Computed values

When an H atom (neighbours Zn at 1.83 Å (which has 5 O), Ga at 2.04 Å (4 O); nearest O at 2.30 and 2.33 Å) with the most spin in its sphere at interstitial H (charge 0; as H on metal; nearest metals Zn at 1.8 Å, Ga at 2.0 Å, Zn at 2.7 Å, In at 3.1 Å and Ga at 3.1 Å) in amorphous InGaZnO4 (cooled at 270 K/ps) is calculated with r2SCAN (remark: a learned potential made the glass; the structure isn't a minimum in HSE06; this form is never the stable one in HSE06), the net s spin on the atom (in its PAW sphere) is 0.258 electrons.